formula, method, nearest neighbours (As–O) [Å], nearest neighbours (Pb–O) [Å], nearest neighbours (Pb–Cl) [Å]
finnemanite (Pb5As3O9Cl), r²SCAN, 1.75, 2.40, 3.14